Calculated properties

According to r2SCAN shifted to the HSE06 gap, rhombohedral Ba$_{7}$Sn(BO$_{3}$)$_{6}$ (R-3) has a refractive index in the long-wavelength limit of 1.74, an ion-clamped dielectric constant of 3.02, a real part of the complex refractive index at 589 nm of 1.76, a static electronic birefringence of 0.003, a refractive-index anisotropy at 589 nm of 0.003 and an Abbe no. of 56.